First-principles data

PBEsol+D3(BJ) predicts that LiO (lithium oxide) (space group P4$_{2}$/mnm, #136) (-3% biaxial strain in the (001) plane, other dimensions held) (remark: doubtful: it relaxed to a cell whose proportions differ from the given one's by over 8%) has a strain energy of 4.600 meV/atom and a direction-averaged in-plane stress σ$_{ip}$ (positive for tension) of -2.802 GPa.

PET-MAD-S 1.6 (machine-learned potential) gives Cd$_{4}$HgSeTe$_{4}$ (space group I$\bar{4}$, #82) (+2.4% uniaxial strain along [110]) a strain energy of 1.875 meV/atom and an axial stress under uniaxial loading (tensile positive) of 0.736 GPa.

GFN1-xTB (tight binding) predicts that GaAl5P5As (space group Cm) (+1% biaxial strain in the (001) plane) has a strain energy of 1.826 meV/atom and a direction-averaged in-plane stress σ$_{ip}$ (positive for tension) of 1.322 GPa.

mBEEF predicts that 2H-SiC (space group P63mc) (-1.5% uniaxial strain along [0001]) has a strain energy of 4.261 meV/atom and an axial stress under uniaxial loading (tensile positive) of -8.728 GPa.

SevenNet-0 (machine-learned potential) predicts that Pb$_{2}$SnSe$_{2}$Te (space group P$\bar{3}$m1, #164) (+4.5% biaxial strain in the (10-10) plane) has a strain energy of 20.83 meV/atom and a direction-averaged in-plane stress σ$_{ip}$ (positive for tension) of 2.341 GPa.

SevenNet-0 (machine-learned potential) gives KNa$_{2}$TlBrCl$_{3}$ (space group Pm, #6) (+3% biaxial strain in the (001) plane) a strain energy of 4.376 meV/atom and a direction-averaged in-plane stress σ$_{ip}$ (positive for tension) of 0.786 GPa.

LDA gives alpha-PbO$_{2}$ (space group Pbcn, #60) (+1% uniaxial strain along [100], other dimensions held) a strain energy of 0.658 meV/atom and an axial stress under uniaxial loading (tensile positive) of 2.094 GPa.

r2SCAN+D3(BJ) predicts that ZrS$_{2}$ (zirconium sulfide) (space group R$\bar{3}$m, #166) (+0.5% biaxial strain in the (0001) plane) has a strain energy of 0.589 meV/atom and a direction-averaged in-plane stress σ$_{ip}$ (positive for tension) of 0.818 GPa.

r²SCAN gives intermetallic Y$_{2}$PdAg (space group P4/mmm, #123) (-2% biaxial strain in the (110) plane) a strain energy of 6.803 meV/atom and a direction-averaged in-plane stress σ$_{ip}$ (positive for tension) of -2.556 GPa.

rVV10 predicts that MgBi$_{2}$Te$_{4}$ (magnesium bismuth telluride) (space group R$\bar{3}$m, #166) (+2.4% shear strain between [0001] and [1-100]) has a strain energy of 1.366 meV/atom and a shear stress of 0.549 GPa.

GFN1-xTB (tight binding) predicts that Si2GeSn (space group Cm) (-1.5% uniaxial strain along [010], other dimensions held) has a strain energy of 1.497 meV/atom and an axial stress under uniaxial loading (tensile positive) of -1.423 GPa.

GGA-PBEsol gives Ga$_{3}$Al$_{2}$P$_{3}$Sb$_{2}$ (space group Imm2, #44) (-3% biaxial strain in the (001) plane) a strain energy of 15.41 meV/atom and a direction-averaged in-plane stress σ$_{ip}$ (positive for tension) of -3.670 GPa.

LDA gives TiSi$_{3}$C$_{4}$ (space group Pmm2, #25) (+0.5% biaxial strain in the (001) plane) a strain energy of 0.575 meV/atom and a direction-averaged in-plane stress σ$_{ip}$ (positive for tension) of 1.718 GPa.

r2SCAN+D3(BJ) gives Zr3S3Se2Te (space group Cm) (-0.75% biaxial strain in the (001) plane) a strain energy of 1.282 meV/atom and a direction-averaged in-plane stress σ$_{ip}$ (positive for tension) of -1.037 GPa.

r²SCAN gives Mg$_{3}$ZnO$_{4}$ (magnesium zinc oxide) (space group P4/nmm, #129) (-1.5% biaxial strain in the (001) plane) a strain energy of 4.815 meV/atom and a direction-averaged in-plane stress σ$_{ip}$ (positive for tension) of -5.446 GPa.

GFN1-xTB (tight binding) predicts that Al$_{3}$P$_{2}$As (space group Imm2, #44) (-1.6% biaxial strain in the (001) plane) has a strain energy of 3.461 meV/atom and a direction-averaged in-plane stress σ$_{ip}$ (positive for tension) of -1.651 GPa.

PET-OMat-S (machine-learned potential) gives B$_{3}$P$_{2}$Sb (space group P3m1, #156) (-1% biaxial strain in the (0001) plane) a strain energy of 2.818 meV/atom and a direction-averaged in-plane stress σ$_{ip}$ (positive for tension) of -3.299 GPa.

rVV10 predicts that HfZrS$_{3}$Se (space group Pm, #6) (-1% uniaxial strain along [001]) has a strain energy of 0.884 meV/atom and an axial stress under uniaxial loading (tensile positive) of -1.194 GPa.

PET-MAD-S 1.6 (machine-learned potential) gives BaCaS$_{2}$ (barium calcium sulfide) (space group R$\bar{3}$m, #166) (+1.6% biaxial strain in the (0001) plane, other dimensions held) a strain energy of 5.278 meV/atom and a direction-averaged in-plane stress σ$_{ip}$ (positive for tension) of 1.840 GPa.

LDA gives rutile GeO$_{2}$ (+1.6% uniaxial strain along [001]) a strain energy of 3.021 meV/atom and an axial stress under uniaxial loading (tensile positive) of 6.231 GPa.

r²SCAN predicts that MgCdZn2O4 (space group Cmmm) (+2.25% shear strain between [010] and [001]) has a strain energy of 0.301 meV/atom and a shear stress of 0.670 GPa.

r2SCAN+D3(BJ)-ATM predicts that AgCuMgSnTe$_{4}$ (space group I$\bar{4}$, #82) (+2% uniaxial strain along [001], other dimensions held) has a strain energy of 2.250 meV/atom and an axial stress under uniaxial loading (tensile positive) of 1.143 GPa.

MS-B86bl gives ScInN$_{2}$ (scandium indium nitride) (space group P3m1, #156) (-4.5% uniaxial strain along [1-100]) a strain energy of 12.32 meV/atom and an axial stress under uniaxial loading (tensile positive) of -5.597 GPa.

r²SCAN gives Cu$_{3}$TaS$_{3}$Te (space group R3m, #160) (+3.38% shear strain between [0001] and [1-100]) a strain energy of 2.612 meV/atom and a shear stress of 1.121 GPa.

PET-OMat-S (machine-learned potential) predicts that intermetallic NbW (space group Fd$\bar{3}$m, #227) (-3% uniaxial strain along [001]) has a strain energy of 11.27 meV/atom and an axial stress under uniaxial loading (tensile positive) of -7.286 GPa.

GGA-PBEsol gives In$_{4}$PAsSb$_{2}$ (space group Pmm2, #25) (+0.5% biaxial strain in the (001) plane) a strain energy of 0.317 meV/atom and a direction-averaged in-plane stress σ$_{ip}$ (positive for tension) of 0.331 GPa.

PET-OMAD-S (machine-learned potential) predicts that gamma-MoC (space group P-6m2) (+1% biaxial strain in the (0001) plane) has a strain energy of 3.983 meV/atom and a direction-averaged in-plane stress σ$_{ip}$ (positive for tension) of 6.198 GPa.

r²SCAN gives B1 ZnO (-0.75% biaxial strain in the (110) plane) a strain energy of 1.032 meV/atom and a direction-averaged in-plane stress σ$_{ip}$ (positive for tension) of -2.309 GPa.

PET-OMat-S (machine-learned potential) gives α-Si$_{3}$N$_{4}$ (+1.5% biaxial strain in the (11-20) plane) a strain energy of 6.544 meV/atom and a direction-averaged in-plane stress σ$_{ip}$ (positive for tension) of 6.604 GPa.

r2SCAN-L gives CuBS2 (space group I-42d) (+2.25% biaxial strain in the (100) plane, other dimensions held) a strain energy of 10.70 meV/atom and a direction-averaged in-plane stress σ$_{ip}$ (positive for tension) of 5.449 GPa.

MACE-MPA-0 (machine-learned potential) predicts that Ti$_{4}$N$_{3}$ (titanium nitride) (space group Cmmm, #65) (-2.25% uniaxial strain along [010], other dimensions held) has a strain energy of 6.732 meV/atom and an axial stress under uniaxial loading (tensile positive) of -9.081 GPa.

GGA-PBEsol gives NaLuS$_{2}$ (sodium lutetium sulfide) (space group R$\bar{3}$m, #166) (-1.5% biaxial strain in the (0001) plane) a strain energy of 3.916 meV/atom and a direction-averaged in-plane stress σ$_{ip}$ (positive for tension) of -2.019 GPa.